Calculated properties

clean (110) facet of W, reaction MoO2(acac)2 → MoO2(acac)* + acac* (MoO2(acac)2 = bis(acetylacetonato)dioxomolybdenum), cell footprint 1.48 nm² by rev-vdW-DF2//r²SCAN+rVV10 (remark: not checked against measurements; other bonds change too) → reaction energy with the products still adsorbed and the surface annealed, referenced to the separated reactants -5.64 eV
the aqueous cleavage of the Si-O bond of SiH3-OSiH3 (a cluster model of hydrogen silsesquioxane) by HF, 3 further explicit waters, etchant at 1 mol/L, associative path by LC-ωPBE-D3(BJ)/SMD//B3LYP-D4 (remark: this method missed its lab check) → ΔG‡(25 °C, largest rise from reactants or any earlier minimum) 52.1 kJ/mol, log10 of the reaction rate per bond in 1/s from the Eyring equation at 25 °C with 1 M etchant 3.7
adsorbate-free CoSi2(111) cut to expose an intact Si-Co-Si sandwich layer, N atom (bonded to 2 C and Si, and to Si of the surface) of intact adsorbed SiH3(NEt2), surface coverage 0.91 nm⁻² by PBEsol ΔSCF on r²SCAN+rVV10 geometries (remark: its lab check passed, but had no case like this; at best metastable, as a reacted form is lower) → binding energy E_b of the nitrogen 1s level with respect to the Fermi energy after calibration to one experimental line 399.65 eV
the gas-phase dissociative electron attachment e⁻ + (SiMe2O)3 → C6H17O3Si3⁻ (SMILES [CH2][Si]1(C)O[Si](C)(C)O[Si](C)(C)O1) + H, parent molecule: hexamethylcyclotrisiloxane by B2GP-PLYP-D3(BJ)//ωB97X-D3(BJ) (remark: not checked against measurements) → thermodynamic energy threshold E_thr at 0 K 3.00 eV
indium zinc oxide (amorphous, 1 In per 5 Zn), O atom (neighbours In at 2.11 Å (which has 4 O), Zn at 2.12 Å (5 O), In at 2.16 Å (6 O), Zn at 2.19 Å (4 O); 2.54 Å from the defect) at an O vacancy (charge +1; the missing O was bonded to 3 In; nearest metals In at 1.9 Å, In at 2.2 Å, In at 2.9 Å, Zn at 3.1 Å and Zn at 3.2 Å) by r2SCAN (remark: not checked against measurements; a learned potential made the glass; it may ionize in a larger cell; this form is never the stable one in HSE06) → Fermi contact coupling A_iso of ¹⁷O -52.0 MHz, smallest-magnitude principal value of the ¹⁷O hyperfine tensor -40.7 MHz, ¹⁷O hyperfine coupling A_yy (intermediate-magnitude principal value) -41.2 MHz, ¹⁷O hyperfine principal value (largest in magnitude) -74.0 MHz
Se_Sn in free-standing puckered monolayer SnSe by rev-vdW-DF2 (remark: depends on the cell's size; the same atoms are lower as another defect; one charge is never the lowest in HSE06 (negative U); such values missed their lab check) → E(0/−) - E_VBM -0.01 eV, E_CBM - E(0/−) 1.02 eV, absolute (0/-1) transition level (vacuum level = 0) -4.55 eV
β-Ga2O3 in C2/m, Ag on Ga's site, on the Ga site with 6 O neighbours at a mean 2.00 Å, net spin 2 μB at charge 0 and 1 μB at charge -1 by r2SCAN (remark: such values missed their lab check) → energy released on relaxing charge state 0 from the equilibrium geometry of charge state -1 to its own 0.88 eV, Huang–Rhys factor in charge state 0, starting from the geometry of charge state -1 19, effective phonon energy ħΩ in charge state 0, along the 0/-1 configuration coordinate 38 meV, energy released on relaxing charge state -1 from the equilibrium geometry of charge state 0 to its own 0.92 eV, Huang–Rhys factor in charge state -1, starting from the geometry of charge state 0 22, effective phonon energy ħΩ in charge state -1, along the 0/-1 configuration coordinate 35 meV
Ni_6 cluster on the clean GaN(10-10) surface, most stable cluster geometry obtained, surface reaction not included by r²SCAN+rVV10 (remark: this method missed its lab check; the program warned about an electronic state; the flat form isn't level) → ΔE for detaching one adatom to infinite separation on the surface 1.17 eV